HSE06 hybrid DFT run on rhombohedral lanthanum aluminum oxide [R-3c, no. 167], defect pair of a nitrogen atom occupying an oxygen lattice site and a nitrogen atom occupying an oxygen lattice site (N(O)–N(O)) (remark: the host may rearrange around N_O(+2)) finished: association energy (N(O)^+2 + N(O)^+2 -> (N(O)–N(O))^+4, energy released on pairing) = 3.39 eV, association energy (N(O)^0 + N(O)^+2 -> (N(O)–N(O))^+2, energy released on pairing) = 3.19 eV
PBE0 run on monoclinic ZrO2 [P21/c], Ca on Zr's site next to N on O's site finished: association energy (Ca(Zr)^-2 + N(O)^+4 -> (Ca(Zr)–N(O))^+2, energy released on pairing) = 2.29 eV, association energy (Ca(Zr)^-2 + N(O)^-1 -> (Ca(Zr)–N(O))^-3, energy released on pairing) = -0.64 eV